| compound | symmetry | method | result |
|---|---|---|---|
| Sc2HfN | P3m1 | DFT-r2SCAN | formation energy -1.07 eV atom⁻¹ |
| trigonal SrBiRuO6 | P312 | DFT-r2SCAN | maximum magnetic moment on an individual atom 1.46 μB; μ_0M_s 0.00 T; energy advantage of parallel spin alignment over the best alternative arrangement -60 meV per magnetic atom |